r2SCAN + a Boltzmann-Landauer line model predicts that a polycrystalline CsCl-type RhAl interconnect line with no liner (trench twice as deep as wide, 295 K, diffuse walls, grains as long as the conductor is wide) (remark: not checked against measurements; some of the line model's inputs missed their lab checks; the comparison may favor copper; the grain boundaries' resistance may not be converged) has a ratio of its resistance to that of a Cu line with a 2 nm liner (10 nm wide trench) of 2.76, a ratio of its resistance to that of a Cu line with a 2 nm liner (20 nm wide trench) of 4.35 and a ratio of its resistance to that of a Cu line with a 2 nm liner (50 nm wide trench) of 4.59.